We ran r2SCAN on C replacing Al at the I1 fault, (0001) plane, in aluminum nitride (AlN) (P6_3mc) (q = +1) and found that its carbon Bader net charge at the nearest site to the fault plane is 0.99 e, its dNN(C), site closest to fault plane is 1.58 Å, its Bader charge on C in the bulk-like region far from the fault is 1.00 e and its C nearest-neighbour distance far from the fault plane is 1.562 Å.

We ran r²SCAN on r²SCAN+rVV10 geometries on a C atom (bonded to 2 H and O, and to Rh of the surface) of intact adsorbed HCHO on Rh(111) (clean surface) (surface coverage 1.01 nm⁻²) and found that its Bader charge on C in the ground state is 0.41 e, its q_Bader(C) with the core hole (hole charge included) is -0.50 e and its core-hole-induced increase in the adsorbate's Bader electron count (overestimates CT) is 0.84.

When a complex of Si-site P and interstitial H in 4H-silicon carbide (4H polytype, charge 0, on the Si site with 4 C at 1.89 to 1.90 Å, atom: C with 1 P at 1.84 Å and 3 Si at 1.89 to 1.92 Å, 1.8 Å from the defect) is calculated with r2SCAN, the ground-state Bader charge of C is -2.44 e and the Bader charge difference Δq of C (defective minus pristine crystal) is 0.29 e.

When a C atom (in C2H5; bonded to 3 H and C, and to Co of the surface) of reacted EtI (split into C2H5 (on Co) and I (on Co)) on Co(0001) (clean surface) (surface coverage 1.19 nm⁻²) is calculated with r²SCAN on r²SCAN+rVV10 geometries (remark: other products may be lower), the Bader charge on C in the ground state is 0.00 e, the q_Bader(C) with the core hole (hole charge included) is -1.09 e and the core-hole-induced increase in the adsorbate's Bader electron count (overestimates CT) is 0.56.

When a C atom (in C3H10NSi; bonded to 3 H and Si; one of 3 alike) of reacted SiMe3(NHSiMe3) (split into C3H9Si (on O) and C3H10NSi (on Zr)) on clean monoclinic ZrO2(-111) surface (surface coverage 0.75 nm⁻²) is calculated with r²SCAN on r²SCAN+rVV10 geometries (remark: other products may be lower), the Bader charge on C in the ground state is -0.66 e, the q_Bader(C) with the core hole (hole charge included) is -1.39 e and the core-hole-induced increase in the adsorbate's Bader electron count (overestimates CT) is 0.14.

When a C atom (in C5H4N; bonded to H and 2 C; one of 3 alike) of reacted pyridine (split into C5H4N (on Ir and O) and H (on Ir)) on O-covered Ir(111) (0.25 ML, fcc sites, 2×2) (surface coverage 0.98 nm⁻²) is calculated with r²SCAN on r²SCAN+rVV10 geometries (remark: other products may be lower), the Bader charge on C in the ground state is 0.06 e, the q_Bader(C) with the core hole (hole charge included) is -1.25 e, the core-hole-induced increase in the adsorbate's Bader electron count (overestimates CT) is 0.61 and the peak-to-peak variation of the initial-state carbon 1s shift among like atoms is 0.44 eV.

When a C atom (bonded to 2 F) of gaseous difluorocarbene (CF2) (free molecule) is calculated with r²SCAN on r²SCAN+rVV10 geometries, the Bader charge on C in the ground state is 1.35 e and the q_Bader(C) with the core hole (hole charge included) is 1.17 e.

We ran r²SCAN on r²SCAN+rVV10 geometries on a C atom (in C3H5O; bonded to 2 H and 2 C) of reacted EtCOOH (split into C3H5O (on Co and Si) and OH (on Si)) on bare CoSi2(111), ending in a Si-Co-Si trilayer (coverage 0.91 per nm²) (remark: other products may be lower) and found that its Bader charge on C in the ground state is 0.06 e, its q_Bader(C) with the core hole (hole charge included) is -1.08 e and its core-hole-induced increase in the adsorbate's Bader electron count (overestimates CT) is 0.58.

When a C atom (in C10H24N3W; bonded to 3 H and C; one of 6 alike) of the adsorbed product of the step O-H* + W(NtBu)2(NMe2)2 → O-W(NtBu)2(NMe2)* + HNMe2 on α-cristobalite SiO2(101) surface with 4.9 single silanol groups per nm² (surface coverage 0.61 nm⁻²) is calculated with r²SCAN on r²SCAN+rVV10 geometries (remark: the product may have lower forms), the Bader charge on C in the ground state is 0.01 e, the q_Bader(C) with the core hole (hole charge included) is -1.11 e, the core-hole-induced increase in the adsorbate's Bader electron count (overestimates CT) is 0.07 and the peak-to-peak variation of the initial-state carbon 1s shift among like atoms is 0.30 eV.

When a C atom (in CH3AlCl; bonded to 3 H and Al) of reacted AlMe2Cl (split into CH3AlCl (on Si) and CH3 (on Si)) on bare Si(100), with buckled dimers (p(2×2)) (coverage 0.85 per nm²) is calculated with r²SCAN on r²SCAN+rVV10 geometries (remark: other products may be lower), the Bader charge on C in the ground state is -0.68 e, the q_Bader(C) with the core hole (hole charge included) is -1.38 e and the core-hole-induced increase in the adsorbate's Bader electron count (overestimates CT) is 0.23.

We ran r²SCAN on r²SCAN+rVV10 geometries on a C atom (bonded to 3 H and N; one of 2 alike) of gaseous dimethylamine (HNMe2) (free molecule) and found that its Bader charge on C in the ground state is 0.44 e and its q_Bader(C) with the core hole (hole charge included) is -0.74 e.

We ran r²SCAN on r²SCAN+rVV10 geometries on a C atom (bonded to 2 H and 2 C; one of 2 alike) of intact adsorbed tricarbonyl(1,3-cyclohexadiene)ruthenium on Cu(111) (clean surface) (surface coverage 1.14 nm⁻²) (remark: at best metastable, as a reacted form is lower) and found that its Bader charge on C in the ground state is 0.04 e and its peak-to-peak variation of the initial-state carbon 1s shift among like atoms is 0.07 eV.